two-atom system of uncharged C and Ta in free space, lowest-lying state found, measured from the free-atom dissociation limit / scalar-relativistic PBE0 (remark: not checked against measurements) / interatomic potential at 0.5 Å 665.5 eV / interatomic potential at 0.6 Å 369.5 eV / interatomic potential at 0.7 Å 210.5 eV